With r2SCAN+rVV10 with HSE06 band edges, we obtain for a Ru interstitial in triclinic ordered GeSe$_{0.75}$S$_{0.25}$ [P$\bar{1}$] (an ordered alloy) (remark: a lower state may be missing) a most positive stable charge of 2 e and a lowest charge state that is stable of -2 e.
Calculations on the etch step (*N)2(*NH)SiF + CF4(g) → (*N)2SiF2 + *NH(CF3) (CF4 breaking the Si-N back bond (to *NH)) on β-Si3N4(0001) with 6.0 F and 6.0 NH per nm² (1.50 nm² cell) with r2SCAN+rVV10 (remark: one edge is a state of the slab's back) yield an E$_{HOMO}$ (slab, before reaction, vs. vacuum) of -6.26 eV and a lowest unoccupied orbital energy of the initial slab on the absolute vacuum scale of -1.67 eV.